DFT results

Compound  Space group  System  Theory  Remark  Result
a-InGaZnO4 obtained at a quenching rate of 3 K ps⁻¹  -  In atom (neighbours O at 2.04, 2.11, 2.20 and 2.27 Å; nearest metal In at 3.09 Å; 2.08 Å from the defect) with the most spin in its sphere at an O vacancy (charge +1; the missing O was bonded to 3 In; nearest metals In at 2.1 Å, In at 2.2 Å, In at 2.3 Å, Zn at 2.9 Å and Ga at 3.4 Å)  r2SCAN  a learned potential made the glass; this form is never the stable one in HSE06  atomic s spin population ρs in the PAW sphere 0.083 electrons; p contribution to the atom's net spin in its projector augmented-wave (PAW) sphere 0.045 electrons; d-orbital spin population in the atom's PAW sphere 0.006 electrons
amorphous Ga-Zn oxide (Ga:Zn = 1:2)  -  O atom (of a hydroxyl; neighbours Ga at 1.97 Å (which has 4 O), Zn at 1.98 Å (4 O); H at 0.979 Å; 0.98 Å from the defect) at interstitial H (charge +1; as a hydroxyl; nearest metals Zn at 2.3 Å, Ga at 2.4 Å, Ga at 2.8 Å, Zn at 3.0 Å and Zn at 3.1 Å)  r2SCAN ΔSCF  a learned potential made the glass; includes a lasting rearrangement of the glass; without the cell's charged background, about 0.2 eV higher per unit of positive charge  O 1s core-level binding energy shift relative to the O average in the defect-free film 1.53 eV
amorphous In-Ga-Zn oxide (In:Ga:Zn = 4:2:3)  -  Ga atom (bonded to 4 O at 1.80 to 1.92 Å), defect-free, quenched sample 1  r2SCAN  such values missed their lab check; a learned potential made the glass  ⁷¹Ga NMR quadrupolar coupling parameter C_Q 20.3 MHz; ηQ 0.76
carbon-bridged OSG (SiCOH) with bridging CH2:O = 1:3 (model Si32C16O48H32)  -  one CH4 molecule, most favorable site in one cell, center to nearest glass atom 3.17 Å before insertion, shortest contact after insertion 2.69 Å for H–H, no thermal motion  r2SCAN+rVV10  the glass is a bond-switching model  7th highest harmonic normal-mode frequency of the gas species with the glass network fixed 1320 cm-1; 8th highest harmonic normal-mode frequency of the gas species with the glass network fixed 1310 cm-1; 9th highest harmonic normal-mode frequency of the gas species with the glass network fixed 1300 cm-1; 10th highest harmonic normal-mode frequency of the gas species with the glass network fixed 170 cm-1; 11th highest harmonic normal-mode frequency of the gas species with the glass network fixed 150 cm-1; 12th highest harmonic normal-mode frequency of the gas species with the glass network fixed 120 cm-1
diamond cubic Si  Fd-3m  Zr on Si's site  r2SCAN with HSE06 band edges  -  lowest stable defect charge state 0.00 e
bare Mo(110) surface  -  reaction BH3 → BH2* + H* (dissociative adsorption), A = 1.12 nm² per surface cell  r2SCAN+rVV10  -  zero-point energy correction to the activation energy from the adsorbed state -0.10 eV; ΔE_ZPE of the TS with respect to the separated reactants -0.04 eV; ZPE correction to the adsorption energy of the unreacted adsorbed state 0.06 eV; change in zero-point energy from the separated reactants to the product -0.02 eV
ordered Ge0.25Si0.75  P-4m2, #115  antimony dopant on a germanium site (SbGe), alloy with ordered site occupancies, growth conditions best suited to forming the defect, μ_Sb − μ_Sb(elemental) = 0 eV, μ_Ge − μ_Ge(elemental) = 0 eV  r2SCAN with HSE06 band edges + a hydrogenic model with r2SCAN's band mass  not checked against measurements  defect formation energy of the 0 charge state for EF at the valence band edge 1.09 eV
nickel monoaluminide  Pm-3m, #221  surface step running in the [011] direction on the (100) facet with aluminum termination, step of single-layer height, not reconstructed, (6 -1 1) vicinal model, terrace width = 12.2 Å, energetically preferred edge termination (PBEsol, midpoint chemical potentials), lowest edge coordination number 7 at Al, step excess ΔN_Al = −1 per period with respect to bulk and terraces  r2SCAN+rVV10 on rescaled PBEsol geometries  such dipoles came out smaller than the few measured ones  dipole moment per step-edge period μ_step (positive for a work function decrease) -0.197 D